{"formula": "a-In-Zn-O (cation ratio In:Zn = 1:5)", "case": "O atom (bonded to 2 In and 2 Zn; 2.62 Å from the defect) at an O vacancy (charge 0; the missing O was bonded to 2 In and 2 Zn; nearest metals In at 1.5 Å, Zn at 2.0 Å, In at 2.5 Å, Zn at 2.5 Å and Zn at 3.3 Å)", "xc": "LAK on r2SCAN geometries", "remark": "such values missed their lab check; a learned potential made the glass; includes a lasting rearrangement of the glass", "¹⁷O C_Q [MHz]": 3.32}
{"formula": "a-In–Ga–Zn–O with cation ratio In:Ga:Zn = 5:1:6", "case": "O atom (bonded to 1 In and 3 Zn at 1.89 to 2.16 Å), defect-free, quenched sample 7", "xc": "r2SCAN with semicore states", "remark": "such values missed their lab check; a learned potential made the glass", "¹⁷O C_Q [MHz]": -2.74}
{"formula": "HZO", "sg": "P21, #4", "case": "Zr-site Er, an ordered alloy", "xc": "HSE06", "d_min(Er–O), q = +1 [Å]": 2.20, "magnitude of the Er displacement from its lattice site for defect charge +1 [Å]": 0.08, "d_min(Er–O), q = -1 [Å]": 2.16, "magnitude of the Er displacement from its lattice site for defect charge -1 [Å]": 0.03}
{"formula": "isolated slab with 6 metal-atom layers built from bulk ferroelectric Pca21 Hf0.5Zr0.5O2 in the (111) orientation", "case": "polar axis c, Hf and Zr in alternate planes, with 1 × (OH⁻ added on the positive face and H⁺ added on the negative face), doped with 1 Sr for Hf and 1 O vacancy per 45 Å² cell, dopants in the middle layers", "xc": "r2SCAN on r2SCAN+rVV10 geometries", "remark": "not checked against measurements; the doped film is only metastable; includes a rearrangement of a face; sensitive to the arrangement of H; its sign can depend on which middle layer the dopants took", "doping-induced shift of the vacuum level at the positive polar face relative to that at the negative polar face [eV]": 1.06}
{"formula": "the reactant complex of the gas-phase ligand exchange NbH3Cp2 + AlH3 → NbH4Cp + AlH2Cp", "case": "singlet", "xc": "PW6B95-D3(BJ)//ωB97X-D3(BJ)", "remark": "not checked against measurements", "enthalpy relative to the separated reactants at 298 K [kJ mol⁻¹]": -96.6}
{"formula": "gallium nitride", "case": "Fe–N complex (Fe_{Ga}–N_{i}), charge -1, spin 3/2, about Cs symmetry, nucleus: N with 1 N at 1.39 Å, 2 Ga at 1.86 to 2.03 Å and 1 Fe at 1.91 Å, part of the defect, 1.91 Å from the atom with the most spin, mean of 2 alike", "xc": "r2SCAN on HSE06 geometries", "¹⁴N nuclear quadrupole coupling constant [MHz]": -3.55, "spin density integrated over the atom's Voronoi cell [electrons]": -0.068}
{"formula": "near-interfacial V_Si center in an Al2O3-on-Si(001) stack", "case": "4.6 Å into the Si from interface 2, the lower (001) face of Si against Al2O3, at a site bonded to 4 Si", "xc": "HISS", "remark": "one site in one model; one charge is only metastable; the same calculation in HSE06 missed its lab check", "(+2/+1) charge transition level above the Si VBM [eV]": -0.18}
{"formula": "reaction Ir(EtCp)(cod)* → Ir(cyclo[C(CHCH3)CHCHCHCH])(cod)* + H* on Ir(211) precovered with 1.1 (EtCp) per nm²", "case": "1.82 nm² cell, cod: 1,5-cyclooctadiene", "xc": "rev-vdW-DF2", "remark": "this method missed its lab check on clean surfaces' barriers; the layer rearranges into a higher form than its reference, and a lower one may exist; the search may have missed a lower arrangement of the layer; the clean surface was searched harder than the layer", "change in transition-state energy from the clean surface, with both energies relative to the gas [eV]": 0.68}